Simulation summary

Calculations on the reaction Pd(CH3CN)* + 2 Cl* → Pd vacancy + PdCl2(CH3CN)(g) at a top Pd atom (originally bonded to 4 Cl) on alpha-PdCl$_2$(110) (periodic surface cell, 1.55 nm² in area) with r²SCAN+rVV10 (remark: not checked against measurements; a state may be metastable) yield a desorption energy (E$_{des}$) of the etch product of 3.97 eV. Calculations on the reaction Al(PEt3)2* + 3 F* → Al vacancy + AlF3(PEt3)2(g) at a top Al atom (originally bonded to 3 O and 3 F) on fluorinated α-Al2O3(0001), with 15.3 F per nm² (1.37 nm² cell) with r²SCAN+rVV10 (remark: not checked against measurements; a state may be metastable) yield a desorption energy (E$_{des}$) of the etch product of 2.90 eV. Calculations on the reaction Sn(OiPr)4* → Sn vacancy + Sn(OiPr)4(g) at a top Sn atom (originally bonded to 5 O and 1 F) on fluorinated rutile SnO2(110), with 9.3 F per nm² (1.29 nm² cell) with HSE06-D3(BJ)//r²SCAN+rVV10 (remark: not checked against measurements; a state may be metastable; crowded by its periodic images; sensitive to the slab's thickness) yield a desorption energy (E$_{des}$) of the etch product of 3.08 eV. Calculations on the reaction Al(NMe2)2* + F* → Al vacancy + AlF(NMe2)2(g) at a top Al atom (originally bonded to 5 F) on alpha-AlF$_3$(11$\bar{2}$0) (periodic surface cell, 1.39 nm² in area) with ωB97M-V//r²SCAN+rVV10 (remark: not checked against measurements; a state may be metastable) yield a desorption energy (E$_{des}$) of the etch product of 4.52 eV. With RPBE//r²SCAN+rVV10, we obtain for the reaction Fe(hfac)3* + 3 H* (on O) → Fe vacancy holding 3 H + Fe(hfac)3(g) at a top Fe atom (originally bonded to 5 O) on unmodified α-Fe$_2$O$_3$(01$\bar{1}$2) surface (periodic surface cell, 1.35 nm² in area) (remark: not checked against measurements; a state may be metastable; another spin state is close in energy; crowded by its periodic images) a desorption energy (E$_{des}$) of the etch product of -1.36 eV. With r²SCAN+rVV10, we obtain for the reaction Co* + 2 F* → Co vacancy + CoF2(g) at a top Co atom (originally bonded to 5 F) on CoF$_2$ (110) surface (periodic surface cell, 1.25 nm² in area) (remark: not checked against measurements) a desorption energy (E$_{des}$) of the etch product of 4.46 eV. With HSE06-D3(BJ)//r²SCAN+rVV10, we obtain for the reaction Y(OCH3)2* + F* → Y vacancy + YF(OCH3)2(g) at a top Y atom (originally bonded to 3 O and 3 F) on fluorine-terminated bixbyite-type Y$_2$O$_3$(111) with a F surface density of 3.1 nm⁻² (periodic surface cell, 1.94 nm² in area) (remark: not checked against measurements) a desorption energy (E$_{des}$) of the etch product of 8.68 eV. With r²SCAN+rVV10, we obtain for the reaction Sc(HCOO)3* → Sc vacancy + Sc(HCOO)3(g) at a top Sc atom (originally bonded to 6 F) on ScF3(100) at its sixfold site (1.62 nm² cell) (remark: not checked against measurements; a state may be metastable; includes a rearrangement of the surface; the vacancy's form may be peculiar to r2SCAN+rVV10) a desorption energy (E$_{des}$) of the etch product of 5.02 eV. With ωB97M-V//r²SCAN+rVV10, we obtain for the reaction Mg(CF3COO)2* → Mg vacancy + Mg(CF3COO)2(g) at a top Mg atom (originally bonded to 5 F) on MgF2(110) (1.58 nm² cell) (remark: not checked against measurements; a state may be metastable) a desorption energy (E$_{des}$) of the etch product of 5.41 eV. Calculations on the reaction Ga(NH2)2* + F* → Ga vacancy + GaF(NH2)2(g) at a top Ga atom (originally bonded to 5 F) on GaF3(01-12) at its fivefold site (2.01 nm² cell) with r²SCAN+rVV10 (remark: not checked against measurements; a state may be metastable) yield a desorption energy (E$_{des}$) of the etch product of 5.68 eV. With r²SCAN+rVV10, we obtain for the reaction Zr(tfac)* + 3 F* → ZrF3(tfac)(g) (tfac = trifluoroacetylacetonate) at the added Zr atom (originally bonded to 6 F) on β-ZrF$_4$(100) with one additional formula unit of ZrF$_4$ (periodic surface cell, 1.54 nm² in area) (remark: not checked against measurements) a desorption energy (E$_{des}$) of the etch product of 2.63 eV. With ωB97M-V//r²SCAN+rVV10, we obtain for the reaction In(PEt3)* + 3 F* → In vacancy + InF3(PEt3)(g) at a top In atom (originally bonded to 6 F) on InF$_3$ (01$\bar{1}$2) surface (periodic surface cell, 1.17 nm² in area) (remark: not checked against measurements) a desorption energy (E$_{des}$) of the etch product of 4.64 eV.